At the r²SCAN level, Ti4P3(100) surface (I-43d) (top layer P, then 2 Ti) shows a work function φ of 4.40 eV.
According to r²SCAN+rVV10, Ba14Cu2In4N7(001) surface (P2/m) (top layer a half layer of In, then 2 Ba) has a work function φ of 2.68 eV.
According to r²SCAN, NiV4S8(31-2) surface (C2/m) (top layer S, then S and 2 V) has a work function φ of 5.55 eV.
At the r²SCAN level, UMn2(100) surface (Fd-3m) (top layer a half layer of U, then 2 Mn) shows a work function φ of 3.48 eV.
According to r²SCAN+rVV10, Y8SiTe4Se3(10-11) surface (R-3m) (top layer a half layer of Y, then Te2Se2, 2 Y and 2 Y) has a work function φ of 2.66 eV.
At the r²SCAN level, Fe4Ir(100) surface (I4/m) (top layer Fe, then Fe and Ir) shows a work function φ of 4.23 eV.
According to r²SCAN, the (101) surface of Pd5HgSe (P4/mmm) (ending in half a plane of Pd over Pd and Pd) has a work function φ of 4.54 eV.
According to r²SCAN, Ag3P11(20-1) surface (Cm) (top layer Ag, then P) has a work function φ of 5.16 eV.
According to r²SCAN, the (111) surface of LuRh3B (Pm-3m) (ending in LuRh3 over B) has a work function φ of 4.49 eV.
According to r²SCAN, TaV2C(001) surface (Cmcm) (top layer TaC, then V) has a work function φ of 3.65 eV.
At the r²SCAN level, the (10-11) surface of Cu3MgFe2O8 (R-3m) (ending in half a plane of Cu over Fe) shows a work function φ of 5.22 eV.
According to r²SCAN, AlZr3N2(0001) surface (P63/mmc) (top layer Zr, then N, Zr and N) has a work function φ of 4.46 eV.